Within HSE, Pb7SiC4 (space group P3m1) (at 4 GPa) is found to have a density of states within about 0.4 eV of the Fermi energy of 0.256 states/eV per atom.
Within GGA-PBEsol, PbGe6S2Se5 (space group C2/m) is found to have a density of states within about 0.4 eV of the Fermi energy of 0.058 states/eV per atom.
Nb6Fe7 μ phase was studied in GGA-PBEsol, where its density of states within about 0.4 eV of the Fermi energy equals 1.195 states/eV per atom, its near-EF spin polarization equals -7.11 % and its maximum local spin moment equals 1.258 μB.
Within BEEF-vdW, Fe4Pd4Ni5 (space group I4/m, no. 87) is found to have a density of states within about 0.4 eV of the Fermi energy of 0.852 states/eV per atom, a near-EF spin polarization of -65.00 % and a maximum local spin moment of 2.937 μB.